DFT results

| formula | symmetry | system | method | remark | result |
|---|---|---|---|---|---|
| amorphous SiO2 on amorphous InGaZnO4 | - | Ga atom (bonded to 4 O at 1.85 to 1.87 Å; 5.2 Å into the amorphous InGaZnO4 from the interface) in a stack | r2SCAN ΔSCF on HSE06 geometries | atoms' shifts narrowly missed their lab check; one small model of the interface | E_B − ⟨E_B⟩ for Ga 2p (average taken inside the amorphous InGaZnO4) 0.18 eV |
| zinc-blende GaP | F-43m | vacancy of P, charge -1, atom: Ga with 4 P at 2.34 to 2.38 Å, 4.6 Å from the defect | PBEsol ΔSCF on r2SCAN geometries | such values missed their lab check, which had only other elements | Ga 2p core-level shift relative to the perfect crystal -0.34 eV |
| low-density amorphous InGaZnO4 (5.24 g/cm³) | - | Ga atom (with a share of the trapped electrons; neighbours O at 1.92, 2.01 and 2.09 Å; nearest metal Zn at 2.44 Å; 1.55 Å from the defect) at an O vacancy (charge 0; the missing O was bonded to 2 Ga and 1 Zn; nearest metals Zn at 1.5 Å, Ga at 1.5 Å, Ga at 2.6 Å, In at 3.3 Å and In at 3.8 Å) | LAK ΔSCF on r2SCAN geometries | not checked against measurements; a learned potential made the glass; includes a lasting rearrangement of the glass | Ga 2p core-level shift (CLS) from the mean Ga binding energy in the pristine film -0.31 eV |
| amorphous In-Ga-Zn oxide (In:Ga:Zn = 1:1:2) | - | nearest metal to an H on metal at an O vacancy holding one H (charge -1; with two electrons trapped on metals) | LAK ΔSCF on r2SCAN geometries | not checked against measurements; a learned potential made the glass; without the cell's charged background, about 0.2 eV higher per unit of positive charge; most sites may ionize in a larger cell; some sites include a lasting rearrangement of the glass; most sites are probably less stable than at charge +1 | ΔE_B(Ga 2p) relative to the Ga average in the defect-free film (mean of 5 sites where the atom is Ga) -0.10 eV; minimum Ga 2p core-level shift (CLS) across 5 Ga sites, referenced to the mean Ga binding energy in the defect-free film -0.29 eV; XPS binding-energy shift of Ga 2p from the gallium average in the defect-free film (highest value among 5 sites where the probed atom is Ga) 0.33 eV |
| amorphous In-Ga-Zn oxide (In:Ga:Zn = 2:1:1) | - | Ga atom (with a share of the trapped electrons; neighbours O at 1.85, 1.87 and 1.96 Å; nearest metal In at 2.74 Å; 3.33 Å from the defect) at interstitial H (charge -1; as a hydroxyl; nearest metals In at 2.5 Å, In at 2.7 Å, Zn at 2.7 Å, In at 2.8 Å and Ga at 3.0 Å) | HSE06 ΔSCF on r2SCAN geometries | not checked against measurements; a learned potential made the glass; metals trap two of the electrons, and in HSE06 such forms are almost never as stable as charge +1; includes a lasting rearrangement of the glass; without the cell's charged background, about 0.2 eV higher per unit of positive charge | Ga 2p core-level shift (CLS) from the mean Ga binding energy in the pristine film -0.18 eV |
| amorphous In-Ga oxide (In:Ga = 1:2) | - | Ga atom (with a share of the trapped electrons; neighbours O at 1.88, 1.88 and 1.92 Å; nearest metal In at 2.68 Å; 1.49 Å from the defect) at an O vacancy (charge 0; the missing O was bonded to 2 In and 2 Ga; nearest metals Ga at 1.5 Å, In at 1.9 Å, In at 2.3 Å, Ga at 2.5 Å and Ga at 3.4 Å) | r2SCAN ΔSCF | not checked against measurements; a learned potential made the glass | Ga 2p core-level shift (CLS) from the mean Ga binding energy in the pristine film -0.75 eV |
| gallium mononitride | - | (F_i + F_i) complex, charge -2, atom: Ga with 2 F at 1.91 Å and 3 N at 1.96 to 1.97 Å, 1.9 Å from the defect | PBEsol ΔSCF on r2SCAN geometries | such values missed their lab check, which had only other elements | Ga 2p core-level shift relative to the perfect crystal -0.51 eV |
| amorphous Ga-Zn-O with Ga:Zn = 1:1 | - | random atom, defect-free | LAK ΔSCF on r2SCAN geometries | not checked against measurements; a learned potential made the glass | ΔE_B(Ga 2p) relative to the Ga average in the defect-free film (mean of 4 sites) -0.04 eV; lowest Ga 2p core-level shift among 4 sites, relative to the mean Ga 2p binding energy of the defect-free film -0.40 eV; Ga 2p chemical shift with respect to the average Ga 2p binding energy in the defect-free film, highest of 4 sites 0.33 eV; site-to-site variation (1σ) in the Ga 2p core-level shift across 4 sites 0.30 eV; ΔE_B(O 1s) relative to the O average in the defect-free film (mean of 16 sites) -0.15 eV; lowest O 1s core-level shift among 16 sites, relative to the mean O 1s binding energy of the defect-free film -0.57 eV |
| amorphous In-Ga-O with In:Ga = 3:1 | - | Ga atom (with a share of the trapped electrons; neighbours O at 1.83, 1.91 and 1.93 Å; nearest metal In at 2.75 Å; 2.83 Å from the defect) at interstitial H (charge -1; as a hydroxyl; nearest metals In at 2.6 Å, Ga at 2.8 Å, Ga at 2.8 Å, In at 2.9 Å and Ga at 3.0 Å) | HSE06 ΔSCF on r2SCAN geometries | not checked against measurements; a learned potential made the glass; it may ionize in a larger cell; metals trap two of the electrons, and in HSE06 such forms are almost never as stable as charge +1; without the cell's charged background, about 0.2 eV higher per unit of positive charge | Ga 2p core-level shift (CLS) from the mean Ga binding energy in the pristine film -0.73 eV |
| amorphous Ga-Zn oxide (Ga:Zn = 2:1) | - | Ga atom (neighbours O at 1.79, 1.84 and 1.90 Å; H at 1.64 Å; nearest metal Ga at 3.00 Å; 1.64 Å from the defect) at an O vacancy holding one H (charge +1; as H on metal; the missing O was bonded to 3 Ga; nearest metals Ga at 1.8 Å, Ga at 2.0 Å, Ga at 2.3 Å, Ga at 3.3 Å and Zn at 3.4 Å) | LAK ΔSCF on r2SCAN geometries | not checked against measurements; a learned potential made the glass; without the cell's charged background, about 0.2 eV higher per unit of positive charge | Ga 2p core-level shift (CLS) from the mean Ga binding energy in the pristine film 0.48 eV |
| amorphous In-Ga-O with In:Ga = 1:1 | - | Ga atom (neighbours O at 1.81, 1.84 and 1.92 Å; H at 1.60 Å; nearest metal Ga at 2.93 Å; 1.6 Å from the defect) at an O vacancy holding two H (charge 0; as two H on metals; the missing O was bonded to 1 In and 2 Ga; nearest metals Ga at 1.8 Å, In at 2.1 Å, Ga at 2.9 Å, Ga at 3.0 Å and Ga at 3.3 Å) | LAK ΔSCF on r2SCAN geometries | not checked against measurements; a learned potential made the glass; includes a lasting rearrangement of the glass | Ga 2p core-level shift (CLS) from the mean Ga binding energy in the pristine film -0.30 eV |
| β-gallium sesquioxide | C2/m | point defect N_O, charge -1, on the O site with 4 Ga at 1.87 to 2.07 Å, atom: Ga with 1 N at 1.85 Å and 3 O at 1.87 Å, 1.8 Å from the defect | r2SCAN ΔSCF | such values missed their lab check, which had only other elements | gallium 2p core-electron binding energy minus its value at the same site in the defect-free lattice -0.90 eV; Ga 2p core-level binding energy shift relative to the average over Ga sites in the perfect crystal -0.86 eV; initial-state term of ΔE_B(Ga 2p) (defective minus perfect crystal, same site) -0.75 eV; final-state term of the Ga 2p CLS (referenced to the equivalent site in the defect-free bulk) -0.15 eV |
| amorphous 4:2:3 indium-gallium-zinc oxide | - | Ga atom (with a share of the trapped electrons; neighbours O at 1.88, 1.89 and 1.95 Å; nearest metal Ga at 2.77 Å; 1.53 Å from the defect) at an O vacancy (charge 0; the missing O was bonded to 2 In and 2 Ga; nearest metals Ga at 1.5 Å, Ga at 1.9 Å, In at 2.4 Å, In at 2.5 Å and Zn at 3.5 Å) | LAK ΔSCF on r2SCAN geometries | not checked against measurements; a learned potential made the glass; it may ionize in a larger cell | Ga 2p core-level shift (CLS) from the mean Ga binding energy in the pristine film -0.60 eV |
| amorphous 2:1:2 indium-gallium-zinc oxide | - | Ga atom (with a share of the trapped electrons; neighbours O at 1.86, 1.90, 1.91 and 1.99 Å; nearest metal In at 2.65 Å; 2.7 Å from the defect) at interstitial H (charge -1; as a hydroxyl; nearest metals Zn at 2.3 Å, In at 2.5 Å, Zn at 2.5 Å, In at 2.6 Å and Ga at 2.7 Å) | HSE06 ΔSCF on r2SCAN geometries | not checked against measurements; a learned potential made the glass; it may ionize in a larger cell; metals trap two of the electrons, and in HSE06 such forms are almost never as stable as charge +1; includes a lasting rearrangement of the glass; without the cell's charged background, about 0.2 eV higher per unit of positive charge | Ga 2p core-level shift (CLS) from the mean Ga binding energy in the pristine film -0.85 eV |
| a-Al2O3/a-InGa3Zn2O8 stack | - | Ga atom (bonded to 5 O at 1.88 to 1.96 Å; 5.2 Å into the amorphous InGa3Zn2O8 from the interface) in a stack | r2SCAN ΔSCF on HSE06 geometries | atoms' shifts narrowly missed their lab check; one small model of the interface | E_B − ⟨E_B⟩ for Ga 2p (average taken inside the amorphous InGa3Zn2O8) -0.15 eV |
| alpha-aluminum(III) oxide | - | (F_O + Ga_Al) complex, charge +1, atom: Ga with 5 O at 1.84 to 2.05 Å and 1 F at 2.27 Å, part of the defect | r2SCAN ΔSCF | such values missed their lab check, which had only other elements | Ga 2p BE shift referenced to the gallium-on-aluminum defect with charge 0 0.79 eV; initial-state term of ΔE_B(Ga 2p) (reference: Ga on the Al site, defect charge 0) 0.80 eV; final-state contribution to the Ga 2p core-level shift relative to Ga on the Al site in charge state 0 -0.01 eV |
| amorphous Ga-Zn oxide (Ga:Zn = 1:2) | - | Ga atom (neighbours O at 1.81, 1.84, 1.86 and 1.88 Å; nearest metal Zn at 2.79 Å; 2.88 Å from the defect) at an O vacancy (charge +2; the missing O was bonded to 2 Ga and 2 Zn; nearest metals Zn at 1.6 Å, Zn at 2.1 Å, Ga at 2.4 Å, Ga at 2.9 Å and Zn at 3.1 Å) | HSE06 ΔSCF on r2SCAN geometries | not checked against measurements; a learned potential made the glass; includes a lasting rearrangement of the glass; without the cell's charged background, about 0.2 eV higher per unit of positive charge | Ga 2p core-level shift (CLS) from the mean Ga binding energy in the pristine film 0.16 eV |
| amorphous 1:4:1 indium-gallium-zinc oxide | - | Ga atom (neighbours O at 1.82, 1.87, 1.88 and 1.88 Å; nearest metal Ga at 2.87 Å; 3.72 Å from the defect) at interstitial H (charge +1; as a hydroxyl; nearest metals In at 2.5 Å, In at 2.7 Å, Ga at 3.0 Å, In at 3.2 Å and In at 3.3 Å) | r2SCAN ΔSCF | not checked against measurements; a learned potential made the glass; without the cell's charged background, about 0.2 eV higher per unit of positive charge | Ga 2p core-level shift (CLS) from the mean Ga binding energy in the pristine film 0.34 eV |
| amorphous In-Ga-O with In:Ga = 2:1 | - | Ga atom (neighbours O at 1.90, 1.91, 1.97 and 2.02 Å; H at 1.72 Å; nearest metal Ga at 3.11 Å; 1.72 Å from the defect) at an O vacancy holding one H (charge +1; as H on metal; the missing O was bonded to 1 In and 2 Ga; nearest metals Ga at 2.1 Å, Ga at 2.5 Å, In at 3.1 Å, Ga at 3.2 Å and Ga at 3.6 Å) | r2SCAN ΔSCF | not checked against measurements; a learned potential made the glass; without the cell's charged background, about 0.2 eV higher per unit of positive charge | Ga 2p core-level shift (CLS) from the mean Ga binding energy in the pristine film 0.01 eV |
| amorphous 1:3:6 indium-gallium-zinc oxide | - | Ga atom (with a share of the trapped electrons; neighbours O at 1.87, 1.91 and 1.96 Å; nearest metal In at 2.73 Å; 4.15 Å from the defect) at interstitial H (charge -1; as a hydroxyl; nearest metals Ga at 2.4 Å, Zn at 2.6 Å, In at 2.7 Å, In at 2.7 Å and Zn at 3.0 Å) | r2SCAN ΔSCF | not checked against measurements; a learned potential made the glass; metals trap two of the electrons, and in HSE06 such forms are almost never as stable as charge +1; without the cell's charged background, about 0.2 eV higher per unit of positive charge | Ga 2p core-level shift (CLS) from the mean Ga binding energy in the pristine film -0.31 eV |
| amorphous Ga-Zn-O with Ga:Zn = 1:5 | - | random atom, defect-free | HSE06 ΔSCF on r2SCAN geometries | not checked against measurements; a learned potential made the glass | ΔE_B(Ga 2p) relative to the Ga average in the defect-free film (mean of 4 sites) -0.08 eV; lowest Ga 2p core-level shift among 4 sites, relative to the mean Ga 2p binding energy of the defect-free film -0.31 eV; Ga 2p chemical shift with respect to the average Ga 2p binding energy in the defect-free film, highest of 4 sites 0.11 eV; site-to-site variation (1σ) in the Ga 2p core-level shift across 4 sites 0.21 eV; ΔE_B(O 1s) relative to the O average in the defect-free film (mean of 16 sites) 0.14 eV; lowest O 1s core-level shift among 16 sites, relative to the mean O 1s binding energy of the defect-free film -0.32 eV |
| amorphous 2:3:1 indium-gallium-zinc oxide | - | nearest metal to an H on metal at an O vacancy holding one H (charge +1) | r2SCAN ΔSCF | not checked against measurements; a learned potential made the glass; without the cell's charged background, about 0.2 eV higher per unit of positive charge; some sites include a lasting rearrangement of the glass | ΔE_B(Ga 2p) relative to the Ga average in the defect-free film (mean of 6 sites where the atom is Ga) 0.11 eV; minimum Ga 2p core-level shift (CLS) across 6 Ga sites, referenced to the mean Ga binding energy in the defect-free film -0.20 eV; XPS binding-energy shift of Ga 2p from the gallium average in the defect-free film (highest value among 6 sites where the probed atom is Ga) 0.28 eV |
| amorphous In-Ga-Zn oxide (In:Ga:Zn = 3:1:2) | - | Ga atom (with a share of the trapped electrons; neighbours O at 1.88, 1.88 and 1.94 Å; nearest metal In at 2.84 Å; 1.5 Å from the defect) at an O vacancy (charge 0; the missing O was bonded to 2 In and 1 Ga; nearest metals Ga at 1.5 Å, In at 1.8 Å, In at 2.5 Å, Ga at 3.4 Å and Zn at 3.5 Å) | LAK ΔSCF on r2SCAN geometries | not checked against measurements; a learned potential made the glass | Ga 2p core-level shift (CLS) from the mean Ga binding energy in the pristine film -0.14 eV |
| polar-oriented Al0.25Ga0.75N with SiO2 overlayers | - | Ga atom (bonded to 3 O at 1.80 to 1.83 Å and 1 N at 1.98 Å; 1.2 Å into the amorphous SiO2 from the interface at the N face (000-1) of Al0.25Ga0.75N) in a stack | r2SCAN ΔSCF on HSE06 geometries | atoms' shifts narrowly missed their lab check; one small model of the interface; includes this model's interface dipole | Ga 2p binding energy shift relative to the average inside the Al0.25Ga0.75N layer 0.25 eV |
| gallium monoarsenide | - | point defect F_As, charge +2, atom: Ga with 1 F at 2.06 Å and 3 As at 2.42 to 2.49 Å, 2.1 Å from the defect | PBEsol ΔSCF on r2SCAN geometries | such values missed their lab check, which had only other elements; one k-point can split like atoms by about 0.3 eV | Ga 2p core-level shift relative to the perfect crystal 0.88 eV |
| amorphous 1:3:2 indium-gallium-zinc oxide | - | Ga atom (neighbours O at 1.85, 1.89, 1.97 and 2.20 Å; H at 1.71 Å; nearest metal Ga at 2.82 Å; 1.71 Å from the defect) at an O vacancy holding one H (charge +1; as H on metal; the missing O was bonded to 1 In, 1 Ga and 1 Zn; nearest metals Zn at 1.7 Å, Ga at 2.0 Å, In at 2.6 Å, Ga at 3.1 Å and Ga at 3.2 Å) | LAK ΔSCF on r2SCAN geometries | not checked against measurements; a learned potential made the glass; without the cell's charged background, about 0.2 eV higher per unit of positive charge | Ga 2p core-level shift (CLS) from the mean Ga binding energy in the pristine film 0.43 eV |
| amorphous Ga-Zn-O with Ga:Zn = 5:1 | - | Ga atom (with a share of the trapped electrons; neighbours O at 1.95, 1.97, 1.99 and 2.17 Å; nearest metal Ga at 2.48 Å; 2.61 Å from the defect) at interstitial H (charge -1; as a hydroxyl; nearest metals Ga at 2.3 Å, Zn at 2.4 Å, Ga at 2.5 Å, Ga at 2.6 Å and Ga at 2.7 Å) | LAK ΔSCF on r2SCAN geometries | not checked against measurements; a learned potential made the glass; metals trap two of the electrons, and in HSE06 such forms are almost never as stable as charge +1; includes a lasting rearrangement of the glass; without the cell's charged background, about 0.2 eV higher per unit of positive charge | Ga 2p core-level shift (CLS) from the mean Ga binding energy in the pristine film 0.08 eV |
| amorphous 5:1:6 indium-gallium-zinc oxide | - | Ga atom (with a share of the trapped electrons; neighbours O at 1.86, 1.89 and 1.90 Å; nearest metal In at 2.59 Å; 1.49 Å from the defect) at an O vacancy (charge 0; the missing O was bonded to 2 In and 1 Ga; nearest metals Ga at 1.5 Å, In at 1.8 Å, Zn at 3.2 Å, In at 3.3 Å and Zn at 3.4 Å) | HSE06 ΔSCF on r2SCAN geometries | not checked against measurements; a learned potential made the glass; includes a lasting rearrangement of the glass | Ga 2p core-level shift (CLS) from the mean Ga binding energy in the pristine film -0.44 eV |
| pseudomorphic Al0.25Ga0.75N on GaN(0001) | - | Ga atom (bonded to 1 H at 1.84 Å and 4 N at 1.98 to 2.04 Å; bonded to the added H; 4.2 Å into the Al0.25Ga0.75N from the interface at the Ga face (0001) of GaN) (the lower in binding energy of 2 such) at interstitial H (charge -1; 4.8 Å into the Al0.25Ga0.75N from the interface at the Ga face (0001) of GaN) in a stack | HSE06 ΔSCF | atoms' shifts narrowly missed their lab check; one small model of the interface; the alloy is an ordered stand-in; includes this model's interface dipole | Ga 2p CLS vs. the mean BE in the defect-free GaN interior -0.59 eV |
| amorphous In-Ga-Zn oxide (In:Ga:Zn = 3:2:1) | - | Ga atom (neighbours O at 1.86, 1.89, 1.91 and 2.04 Å; H at 1.81 Å; nearest metal In at 3.04 Å; 1.81 Å from the defect) at interstitial H (charge -1; as H on metal; nearest metals Ga at 1.8 Å, In at 2.0 Å, Zn at 2.4 Å, In at 2.5 Å and Ga at 2.8 Å) | r2SCAN ΔSCF | not checked against measurements; a learned potential made the glass; usually not the lowest form at this charge; includes a lasting rearrangement of the glass; without the cell's charged background, about 0.2 eV higher per unit of positive charge | Ga 2p core-level shift (CLS) from the mean Ga binding energy in the pristine film -0.21 eV |
| amorphous 4:1:1 indium-gallium-zinc oxide | - | Ga atom (with a share of the trapped electrons; neighbours O at 1.81, 1.87 and 1.93 Å; nearest metal In at 2.90 Å; 1.49 Å from the defect) at an O vacancy (charge 0; the missing O was bonded to 3 In and 1 Ga; nearest metals Ga at 1.5 Å, In at 1.8 Å, In at 2.3 Å, In at 2.8 Å and In at 3.8 Å) | HSE06 ΔSCF on r2SCAN geometries | not checked against measurements; a learned potential made the glass | Ga 2p core-level shift (CLS) from the mean Ga binding energy in the pristine film -0.22 eV |
| amorphous 5:1:3 indium-gallium-zinc oxide | - | Ga atom (with a share of the trapped electrons; neighbours O at 1.87, 1.87 and 1.98 Å; nearest metal In at 2.71 Å; 2.09 Å from the defect) at an O vacancy holding one H (charge -1; as H on metal; the missing O was bonded to 1 Ga and 2 Zn; nearest metals Zn at 2.0 Å, Zn at 2.0 Å, Ga at 2.1 Å, In at 2.6 Å and Ga at 3.3 Å) | r2SCAN ΔSCF | not checked against measurements; a learned potential made the glass; metals trap two of the electrons, and in HSE06 such forms are almost never as stable as charge +1; without the cell's charged background, about 0.2 eV higher per unit of positive charge | Ga 2p core-level shift (CLS) from the mean Ga binding energy in the pristine film -0.16 eV |